First-principles data

1. Au5NiSb (No. 123): PET-OMat-S (machine-learned potential) elastic modulus C44 22.43 GPa, Poisson's ratio (Voigt–Reuss–Hill average) 0.418, polycrystalline longitudinal sound velocity 3.000 km/s, transverse elastic wave velocity in the polycrystal 1.127 km/s, Debye temperature from elastic wave velocities 142.3 K
2. In2HfC (P63/mmc): PET-OMAD-S (machine-learned potential) (remark: doubtful: it relaxed to a cell whose proportions differ from the given one's by over 8%) elastic modulus C44 48.20 GPa, Poisson's ratio (Voigt–Reuss–Hill average) 0.299, polycrystalline longitudinal sound velocity 4.083 km/s, transverse elastic wave velocity in the polycrystal 2.188 km/s, Debye temperature from elastic wave velocities 276.8 K
3. PrScSb (I4/mmm): PET-OMat-S (machine-learned potential) elastic modulus C44 27.36 GPa, Poisson's ratio (Voigt–Reuss–Hill average) 0.277, polycrystalline longitudinal sound velocity 4.188 km/s, transverse elastic wave velocity in the polycrystal 2.326 km/s, Debye temperature from elastic wave velocities 254.1 K
4. CsFrNaSb (No. 164): PET-MAD-S 1.6+D3(BJ) (machine-learned potential) elastic modulus C44 9.83 GPa, Poisson's ratio (Voigt–Reuss–Hill average) 0.237, polycrystalline longitudinal sound velocity 2.283 km/s, transverse elastic wave velocity in the polycrystal 1.339 km/s, Debye temperature from elastic wave velocities 124.0 K
5. RuNi5Cu4 (P4/mmm): PET-OMat-S (machine-learned potential) elastic modulus C44 120.1 GPa, Poisson's ratio (Voigt–Reuss–Hill average) 0.316, polycrystalline longitudinal sound velocity 5.569 km/s, transverse elastic wave velocity in the polycrystal 2.890 km/s, Debye temperature from elastic wave velocities 427.2 K
6. CGaW2 (No. 166), fixed Nb2GaC cell: r2SCAN elastic modulus C44 -66.07 GPa
7. CdZrN2 (P3m1): PET-MAD-S 1.6 (machine-learned potential) elastic modulus C44 14.00 GPa, Poisson's ratio (Voigt–Reuss–Hill average) 0.368, polycrystalline longitudinal sound velocity 5.768 km/s, transverse elastic wave velocity in the polycrystal 2.638 km/s, Debye temperature from elastic wave velocities 368.5 K
8. GaHgSbSe (No. 160): SG4 elastic modulus C44 20.01 GPa, Poisson's ratio (Voigt–Reuss–Hill average) 0.307, polycrystalline longitudinal sound velocity 3.428 km/s, transverse elastic wave velocity in the polycrystal 1.808 km/s, Debye temperature from elastic wave velocities 196.8 K
9. Sc3Sn (Pm-3m): LDA elastic modulus C44 46.93 GPa, Poisson's ratio (Voigt–Reuss–Hill average) 0.294, polycrystalline longitudinal sound velocity 4.988 km/s, transverse elastic wave velocity in the polycrystal 2.695 km/s, Debye temperature from elastic wave velocities 324.5 K
10. VAs (vanadium arsenide) (No. 109): GAM elastic modulus C44 109.1 GPa, Poisson's ratio (Voigt–Reuss–Hill average) 0.234, polycrystalline longitudinal sound velocity 6.118 km/s, transverse elastic wave velocity in the polycrystal 3.604 km/s, Debye temperature from elastic wave velocities 489.1 K
11. Fe3GaCd2 (P4/mmm): PBEsol elastic modulus C44 78.51 GPa, Poisson's ratio (Voigt–Reuss–Hill average) 0.351, polycrystalline longitudinal sound velocity 4.522 km/s, transverse elastic wave velocity in the polycrystal 2.168 km/s, Debye temperature from elastic wave velocities 299.9 K
12. CCrGaZr (No. 156): MACE-MPA-0 (machine-learned potential) elastic modulus C44 82.84 GPa, Poisson's ratio (Voigt–Reuss–Hill average) 0.273, polycrystalline longitudinal sound velocity 5.779 km/s, transverse elastic wave velocity in the polycrystal 3.231 km/s, Debye temperature from elastic wave velocities 446.0 K
13. CGe10Sn5 (No. 156): MACE-MPA-0 (machine-learned potential) elastic modulus C44 18.10 GPa, Poisson's ratio (Voigt–Reuss–Hill average) 0.337, empirically predicted hardness HV 3.159 GPa, polycrystalline longitudinal sound velocity 3.970 km/s, transverse elastic wave velocity in the polycrystal 1.969 km/s, Debye temperature from elastic wave velocities 223.2 K
14. Ag7Al (No. 139): EAM (force field) elastic modulus C44 45.06 GPa, Poisson's ratio (Voigt–Reuss–Hill average) 0.363, polycrystalline longitudinal sound velocity 3.825 km/s, transverse elastic wave velocity in the polycrystal 1.771 km/s, Debye temperature from elastic wave velocities 231.1 K
15. As2Sc3Se (No. 164): PET-MAD-S 1.6 (machine-learned potential) elastic modulus C44 63.33 GPa, Poisson's ratio (Voigt–Reuss–Hill average) 0.231, polycrystalline longitudinal sound velocity 5.593 km/s, transverse elastic wave velocity in the polycrystal 3.309 km/s, Debye temperature from elastic wave velocities 398.4 K
16. Al8Sn (No. 139): PET-MAD-S 1.6 (machine-learned potential) elastic modulus C44 29.40 GPa, Poisson's ratio (Voigt–Reuss–Hill average) 0.366, polycrystalline longitudinal sound velocity 5.601 km/s, transverse elastic wave velocity in the polycrystal 2.574 km/s, Debye temperature from elastic wave velocities 334.9 K
17. Au2GaRhSc4 (No. 166): MACE-MPA-0 (machine-learned potential) elastic modulus C44 29.27 GPa, Poisson's ratio (Voigt–Reuss–Hill average) 0.322, polycrystalline longitudinal sound velocity 4.016 km/s, transverse elastic wave velocity in the polycrystal 2.056 km/s, Debye temperature from elastic wave velocities 257.4 K
18. CdS6Se2Zn7 (No. 156): MACE-MPA-0 (machine-learned potential) elastic modulus C44 22.94 GPa, Poisson's ratio (Voigt–Reuss–Hill average) 0.312, polycrystalline longitudinal sound velocity 4.752 km/s, transverse elastic wave velocity in the polycrystal 2.482 km/s, Debye temperature from elastic wave velocities 296.1 K
19. BaIrP2Rh (No. 119): PET-OMat-S (machine-learned potential) elastic modulus C44 29.24 GPa, Poisson's ratio (Voigt–Reuss–Hill average) 0.286, polycrystalline longitudinal sound velocity 4.219 km/s, transverse elastic wave velocity in the polycrystal 2.308 km/s, Debye temperature from elastic wave velocities 281.2 K
20. Bi4La5Sb (No. 87): MACE-MPA-0 (machine-learned potential) elastic modulus C44 22.48 GPa, Poisson's ratio (Voigt–Reuss–Hill average) 0.237, polycrystalline longitudinal sound velocity 3.472 km/s, transverse elastic wave velocity in the polycrystal 2.039 km/s, Debye temperature from elastic wave velocities 202.2 K
21. LiO2Sm (No. 166): MACE-MPA-0 (machine-learned potential) elastic modulus C44 5.28 GPa, Poisson's ratio (Voigt–Reuss–Hill average) 0.377
22. As2Tl (No. 191): LDA elastic modulus C44 23.28 GPa
23. Nb2VW3 (No. 123): MACE-MPA-0 (machine-learned potential) elastic modulus C44 54.40 GPa, Poisson's ratio (Voigt–Reuss–Hill average) 0.367, polycrystalline longitudinal sound velocity 5.323 km/s, transverse elastic wave velocity in the polycrystal 2.441 km/s, Debye temperature from elastic wave velocities 322.8 K
24. Zr2IrNi3Si4 (P-4m2): PET-OMat-S (machine-learned potential) elastic modulus C44 86.04 GPa, Poisson's ratio (Voigt–Reuss–Hill average) 0.318, polycrystalline longitudinal sound velocity 5.922 km/s, transverse elastic wave velocity in the polycrystal 3.058 km/s, Debye temperature from elastic wave velocities 421.3 K